the aqueous cleavage of the Si-Si bond of Si(SiH3)F2-SiH3 (a cluster model of silicon) by water, no further explicit waters, etchant at 1 mol/L, direct path with no adduct | r2SCAN-D4/SMD//B3LYP-D4 (remark: this method missed its lab check) | overall free-energy barrier ΔG‡ (25 °C, largest climb from the reactants or any earlier minimum): 132.1 kJ/mol | log10 of the pseudo-first-order Eyring rate constant per bond in s⁻¹ at 25 °C in pure water: -10.3
cubic boron nitride, iron atom occupying a boron lattice site, q = -2, S = 3/2, without phonon–carrier scattering, n_def = 1×10²⁰ cm⁻³ | HSE06 (partly with r2SCAN force constants) + T-matrix and Boltzmann transport (remark: the same calculation in r2SCAN missed its lab check on dopants that give free carriers; the defect's scattering is probably a little low; leaves out scattering by the defect's spin or reorientation; from a small supercell, whose images affect the defect strongly) | kL (T = 300 K, boundary scattering length 20 nm): 54.4 W/mK | kL (T = 300 K, boundary scattering length 100 nm): 126 W/mK | kL (T = 300 K, boundary scattering length 1000 nm): 215 W/mK
α-aluminium oxide, nickel atom occupying an aluminum lattice site, total spin moment of 1 μB in the 0 charge state and 2 μB in the -1 charge state | r2SCAN (remark: this method missed its lab check) | trap level Et − Ev (0/−): 1.89 eV | trap depth Ec − Et (0/−): 5.26 eV
[Co(C3H3O4)(H2O)5]²⁺ complex in water, octahedral, singlet, ligand bound by 1 carboxyl O, protonated at carboxyl O; ligand, in any protonation state: malonate | ωB97M-V/SMD//B3LYP-D4 with no outer waters | Wiberg bond order of the Co–O(carboxyl) bond: 0.45 | minimum cobalt–water Wiberg bond index: 0.30 | largest Co–water Wiberg bond order: 0.40
zinc-blende gallium monoarsenide (F-43m), zirconium atom occupying a gallium lattice site, charge 0, spin 1/2, about D2 symmetry, nucleus: Ga with 4 As at 2.45 Å, 8.03 Å from the atom with the most spin, mean of 4 alike | HSE06 (remark: the isotropic part lacks core polarization) | isotropic hyperfine parameter a(⁶⁹Ga): 4.64 MHz | Ga-69 dipolar hyperfine constant A_dip (A∥ = A_iso + 2A_dip): 0.18 MHz
gas-phase reaction of Pt(CH3)2(CO) with Cl2 giving the oxidative-addition product Pt(CH3)2Cl2(CO) | CCSD(T)//ωB97X-D3(BJ) (remark: the same calculation in ωB97M-V missed its lab check on transition metals' reaction enthalpies) | heat of reaction ΔH at 298 K: -230.5 kJ/mol
amorphous In-Ga-O with In:Ga = 2:1, In atom (bonded to 6 O at 2.10 to 2.24 Å), defect-free quenched configuration #3 | HSE06 on r2SCAN geometries (remark: such values missed their lab check, which had only other elements; a learned potential made the glass) | ¹¹⁵In nuclear quadrupole coupling constant (C_Q): 125 MHz
amorphous InGaZnO4 bearing 6.9 OH groups per square nanometer, N atom (in C11H24N3Zr; bonded to 2 C and Zr) of reacted ZrCp(NMe2)3 (turned into C11H24N3Zr (with H from the slab, on Ga and O)), θ = 0.86 nm⁻² | PBEsol ΔSCF on r2SCAN+rVV10 geometries (remark: not checked against measurements; one small patch, and a learned potential made the glass; the surface is metastable, as it has a lower form; other products may be lower) | ΔEB N 1s relative to ZrCp(NMe2)3 in the gas phase, N with 2 C and Zr neighbours, averaged over 3 atoms: 0.53 eV
amorphous In-Zn-O with In:Zn = 5:1, In atom (bonded to 5 O; 3.22 Å from the defect) at interstitial H (charge -1; as a hydroxyl; nearest metals Zn at 2.6 Å, In at 2.6 Å, In at 2.7 Å, In at 2.8 Å and In at 2.8 Å) | LAK on r2SCAN geometries (remark: such values missed their lab check, which had only other elements; a learned potential made the glass; it may ionize in a larger cell; metals trap two of the electrons, and in HSE06 such forms are almost never as stable as charge +1; includes a lasting rearrangement of the glass; the sign means little, as η is near 1) | ¹¹⁵In nuclear quadrupole coupling constant (C_Q): 124 MHz
single H adatom on monolayer MoTe2 | PBEsol (remark: not checked against measurements; the program warned about an electronic state) | adatom binding energy relative to the free atom (negative = bound): -1.641 eV
beta-trisilicon tetranitride (P6_3/m), silicon antisite on the nitrogen site paired with a silicon antisite on the nitrogen site, charge +1, spin 1/2, on the N site with 3 Si at a mean 1.73 Å and the N site with 3 Si at a mean 1.73 Å, about C3 symmetry, nucleus: Si with 4 Si at 2.20 to 2.43 Å, part of the defect and with the most spin | HSE06 (remark: this charge is never the stable one) | integrated spin magnetization in the atom's Voronoi volume: 0.325 electrons | local s-channel spin population (PAW-sphere projection): 0.007 electrons | site-projected net spin of p character (PAW sphere): 0.137 electrons | integrated d spin density inside the atomic PAW sphere: 0.007 electrons
H2O2/NH3 oxidation of the Si-H bond in the SiGe cluster model Si(GeH3)3-H, in water, stepwise oxidation by 1 molar preassociated etchant with 3 added explicit waters | ωB97M-V/SMD//B3LYP-D4 (remark: this method missed its lab check) | ΔGRC relative to isolated reactants (T = 25 °C): 26.7 kJ/mol | first transition-state free energy referenced to the reactants at infinite separation (silicon–oxygen bond formation, 25 °C): 65.6 kJ/mol | free energy of the adduct intermediate relative to the isolated reactants at 25 °C: 52.2 kJ/mol | Gibbs free energy of the product complex relative to the separated reactants at 25 °C: -378.4 kJ/mol
heavily silicon-doped GaAlAs2 (P-4m2) with 12.5% gallium-site substitution (1.4×10²¹ cm⁻³), chemically ordered alloy, periodic neutral impurities, r2SCAN lattice of the undoped host, spin-orbit coupling neglected | LAK on r2SCAN geometries (remark: the same calculation in HSE06 missed its lab check; the sampled k-points may miss some valleys) | optical bandgap increase of the undoped host with as many excess electrons in a homogeneous neutralizing background: 0.366 eV | optical mass of the pristine host at the same free-electron density with compensating jellium: 0.386 m_e | unscreened plasma energy ħω_p of the undoped host at the same electron density in jellium: 2.21 eV
(0001) surface of α-quartz SiO2 with 9.7 geminal silanols per nm², after 6.3 OH/nm² have been substituted by F, one impact of a neutral 25 eV Ar atom, incident along the normal, aimed at a point 0.1 Å from the highest Si atom, on a line that passes 1.10 Å from F 0.1 Å above the top and 1.50 Å from O 0.4 Å below the top, slab at 0 K, at the moment of the greatest force on the projectile | r2SCAN+rVV10 on r2SCAN geometries (remark: not checked against measurements; one trajectory, not a mean) | potential energy V (zero for the slab at rest with the projectile far away): 8.75 eV
cubic MgZn7Se8 (F-43m), interstitial chromium, ordered alloy | DD-RSH-CAM | shortest Cr–Se separation, defect charge +2: 2.69 Å | shortest Cr–Se separation, defect charge +1: 2.56 Å
substrate-free ZrO2 film 6 cation layers thick, cut parallel to the (101) plane of the tetragonal P42/nmc crystal, hkl for a 3.6 × 3.6 × 5.2 Å cell, bare, 2 × (Zr → Sm) and 1 V_O per 45 Å² cell, dopants mid-slab | r2SCAN on r2SCAN+rVV10 geometries (remark: not checked against measurements; the doped film is only metastable) | samarium dissolution energy (bixbyite Sm2O3 in, monoclinic ZrO2 out): -0.142 eV per Sm | absolute change in vacuum-level offset upon doping: 0.05 eV
polar orthorhombic (Pca21) HfO2 with Al on 3.12% of the cation sites and H on 1.56% of the anion sites, stress-free, one quasi-random Hf31AlO63H cell, lowest unconstrained path found for polarization reversal in 32 formula units | r2SCAN+rVV10 | transition-state volume per cation: 33.01 Å^3 | computed band-gap energy (at the transition state): 5.0 eV
one Sr atom on free-standing monolayer 1H-WS2 with a vacancy of one W and all its six S neighbours, at the transition state for passing through | r2SCAN+rVV10 | vertical distance from the sheet midplane: 0.00 Å | Bader charge of Sr: 1.29 e | Hirshfeld-partitioned spin magnetization on Sr: 0.00 Bohr magnetons | net spin moment: 0.0 Bohr magnetons | r_min(Sr–W): 3.18 Å | E_def of the sheet: 0.23 eV
wurtzite GaN (P63mc), Al on Ga's site next to Mg on Ga's site, charge 0, spin 1/2, about C1 symmetry, nucleus: Ga with 4 N at 1.91 to 1.96 Å, 1.91 Å from the atom with the most spin, the lower in isotropic coupling's size of 2 such | DD-PBE0 on HSE06 geometries (remark: may not be the lowest state of this charge; not fully relaxed; the cell is far too small for this state) | ⁶⁹Ga quadrupolar coupling constant CQ: -12.2 MHz | integrated spin magnetization in the atom's Voronoi volume: -0.001 electrons
2H-MoSe2 (P63/mmc), Ir on Mo's site | DD-RSH-CAM (remark: this charge state isn't settled) | shortest Ir–Se separation, defect charge -2: 2.40 Å | iridium displacement from the lattice site in the -2 charge state: 0.67 Å
aqueous conversion of [Ti(NH3)(H2O)6]⁴⁺ (capped trigonal prismatic, singlet) to [Ti(NH3)(H2O)7]⁴⁺ (square antiprismatic, singlet), stoichiometry completed with H₂O(l) | PBE0-D3(BJ)/SMD//B3LYP-D4 with no outer waters (remark: not checked against measurements) | standard-state Gibbs free energy change (25 °C): 9.4 kJ/mol
cubic Fe (elemental iron) (Im-3m), decohesion at a (100) layer of tin atoms substituting for iron, tin sheet concentration 3.22/nm², equivalent to 1 in every 4 primitive planar cells, neutral supercell, split at an interlayer distance of 1.39 Å | PBEsol (remark: not checked against measurements) | relaxed work of separation W_sep (both surfaces combined): 4.82 J m⁻²
elemental silicon-I, interstitial cobalt, charge 0, spin 1/2, about D3d symmetry, nucleus: Si with 4 Si at 2.36 Å, 5.88 Å from the atom with the most spin, mean of 2 alike | r2SCAN on HSE06 geometries (remark: not HSE06's ground state; the isotropic part lacks core polarization) | isotropic hyperfine constant a(²⁹Si): -1.33 MHz | anisotropic ²⁹Si hyperfine constant b (A∥ = a + 2b): -0.26 MHz
bare Al(111) surface, C atom (in C6H18HfN3; bonded to 3 H and N; one of 6 alike) of the adsorbed product of the step Hf(NMe2)4 → Hf(NMe2)3* + NMe2*, θ = 0.91 nm⁻² | PBEsol ΔSCF on r2SCAN+rVV10 geometries (remark: not checked against measurements; the product may have lower forms; the hole is probably overscreened in this small cell; a charge-transfer final state, so the main line may lie higher) | core-level C 1s binding-energy shift (relative to C bonded to 3 H and N in gaseous Hf(NMe2)4, a mean over 8 such atoms, after adding the adsorbate-free surface's work function): -0.59 eV